Computed values

Compound	Space group	Method	Result
tetragonal ZnHgSi2As4	I-4, #82	r2SCAN with spin-orbit coupling	overall weight of one spin axis in the VB-edge spin texture with the r2SCAN meta-GGA 50 %; r2SCAN spin splitting at the conduction band minimum 0.000 meV; coefficient of the k-linear term in the conduction-band-edge spin splitting calculated with r2SCAN 0.07 eV Å; Rashba character of the spin texture around the conduction band minimum in r²SCAN 0.00 %; fraction of the CBM spin texture along a single axis (r2SCAN) 50 %; overall weight of one spin axis in the CB-edge spin texture with the r2SCAN meta-GGA 50 %
cubic Ti31YC32	Pm-3m, #221	r²SCAN	volume 10 Å^3/atom